First-principles data

HSE06 run on Na4Li11Nb5O20 (P2/c) finished: calculated direct gap Eg^dir = 5.72 eV, density ρ = 3.97 g/cc, E_hull (compound itself excluded from the hull) = 10 meV per atom
r²SCAN run on Li2Ag5F12 (Pnnn) finished: calculated direct gap Eg^dir = 0.56 eV
HSE06 run on NaPrTiO4 (Pmc21) (remark: 4f levels left out) finished: calculated direct gap Eg^dir = 4.31 eV
HSE06 run on K3NbS4 (I-43m) finished: calculated direct gap Eg^dir = 3.12 eV
HSE06 run on CuAuI2 (P21/m) finished: calculated direct gap Eg^dir = 1.76 eV
HSE06 run on Y2O2Te (I4/mmm) finished: calculated direct gap Eg^dir = 3.04 eV, density ρ = 5.88 g/cc, E_hull (compound itself excluded from the hull) = -102 meV per atom
HSE06 run on scheelite-type LiBiF4 finished: calculated direct gap Eg^dir = 6.53 eV
HSE06 run on HgSc2Se4 (P-3m1) finished: calculated direct gap Eg^dir = 1.39 eV
PBE run on LiScSi (F-43m) finished: calculated direct gap Eg^dir = 0.74 eV
r²SCAN+rVV10 run on MnCrTeSeI (Pnma) finished: calculated direct gap Eg^dir = 0.48 eV
HSE06 run on PbCeCl6 (P-31c) finished: calculated direct gap Eg^dir = 2.16 eV
HSE06+D3 run on ScOF (Pca21) finished: calculated direct gap Eg^dir = 6.99 eV, density ρ = 3.64 g/cc